Computed values

| Crystal | Space group | System | Method | Surface energy of the lowest termination of (001) at the B-rich limit [J/m²] | Work function of the lowest termination of (001) at the B-rich limit [eV] |
|---|---|---|---|---|---|
| TiRe2B4 | Immm | face: (0 0 1), rich: B | r2SCAN meta-GGA | 2.77 | 4.67 |